Computed values

Task: estimate the r2SCAN result for ordered Sn0.4Ge0.6Se (space group Immm) (+3% biaxial strain in the (001) plane).
Answer: longest Ge–neighbour distance in the first coordination sphere 2.986 Å and ε_zz (z normal to the (001) plane) -1.760 %

Task: estimate the r2SCAN result for Cu2GeS3 (space group Imm2) (+4.5% biaxial strain in the (100) plane).
Answer: longest Ge–neighbour distance in the first coordination sphere 2.368 Å and ε_zz (z normal to the (100) plane) -3.474 %

Q: What does r2SCAN give for TiSiGe (space group Amm2) (+0.75% biaxial strain in the (010) plane)?
A: The longest Ge–neighbour distance in the first coordination sphere is 3.281 Å and the ε_zz (z normal to the (010) plane) is -0.425 %.

Task: estimate the HSE06+D3 result for GeH3Cl (space group Cmc21) (at 4 GPa).
Answer: longest Ge–neighbour distance in the first coordination sphere 1.505 Å and ΔV/V -24.19 %

Q: What does r2SCAN give for Sn2Ge5Se3Te4 (space group Cm) (+3% biaxial strain in the (100) plane)?
A: The longest Ge–neighbour distance in the first coordination sphere is 3.746 Å.

Task: estimate the r2SCAN result for Pd8AuGe2 (space group C2/m) (+3% biaxial strain in the (001) plane).
Answer: longest Ge–neighbour distance in the first coordination sphere 2.735 Å and ε_zz (z normal to the (001) plane) -3.185 %

Task: estimate the r2SCAN result for SnGeSi4C4 (space group Cm) (-3.6% biaxial strain in the (010) plane).
Answer: longest Ge–neighbour distance in the first coordination sphere 2.251 Å and ε_zz (z normal to the (010) plane) 2.411 %

Task: estimate the r2SCAN result for GeSi13 (space group Cm) (+1.6% uniaxial strain along [010]).
Answer: longest Ge–neighbour distance in the first coordination sphere 2.400 Å and strain averaged over the two transverse directions -0.320 %